1. Li2Ni3Si3O10 [C2/c, No. 15]: r2SCAN+U volume per atom 10.2 Å^3/atom
2. chalcopyrite ZnSiP2 [I-42d], start: r²SCAN: GW (G₀W₀@r2SCAN) calculated energy gap 2.15 eV [observed: band gap 2.08 eV (300 K, pseudodirect, reflectance spectra)]
3. Cu8Mg16In7MoSe32 [P1, No. 1]: r2SCAN+rVV10 net spin moment 0.00 μB/atom
4. Rb3Mo15Se17 [P63/m]: DFT-r2SCAN volumetric mass density 5.95 g/cm³, ΔE vs. competing phases 7 meV per atom, cohesive energy 4.47 eV/atom, density of states at the Fermi level 0.29 per eV per atom
5. BaV2O6 [C222, No. 21]: DFT-HSE06 calculated Eg (direct) 4.37 eV
6. NdB3O6 [C2/c, No. 15]: DFT-r2SCAN formation energy from the elements -2.96 eV/atom
7. TiV2O4 [P-1, No. 2], Vac_V (q = 0): r2SCAN+U net magnetic moment of the vacancy supercell relative to the pristine supercell 1 μB
8. NiTeO4 [P21/c, No. 14], (11-1)-oriented surface: DFT-r2SCAN (remark: with the NH3 split) E_ads (NH3, metal/metalloid ion site) -2.03 eV